1. tin sulfide (SnS2) (space group No. 166): DFT (r2SCAN) mean electron effective mass 0.50 m_e
2. C3H9ClGe (space group No. 11), at 4 GPa: HSE06+D3 mean electron effective mass 1.22 m_e
3. C6H8N10O10 (space group P-1), +1% biaxial strain in the (001) plane: rVV10 mean electron effective mass 4.01 m_e
4. PbB2O3F2 (space group P31m): rev-vdW-DF2 mean electron effective mass 0.98 m_e
5. lead hafnium sulfide (PbHfS3) (space group No. 161), -2.4% biaxial strain in the (0001) plane, other dimensions held: DFT-PBEsol mean electron effective mass 0.34 m_e
6. cesium vanadium oxide (Cs3VO4) (space group No. 44), on the lattice of Cs3TaO4: DFT-PBEsol mean electron effective mass 0.62 m_e
7. NaBrF2 (space group No. 166): PBEsol+D3 mean electron effective mass 0.83 m_e
8. ordered Cd0.2Hg0.2Zn0.6Se (space group No. 44), +2% biaxial strain in the (001) plane: mBJ mean electron effective mass 0.17 m_e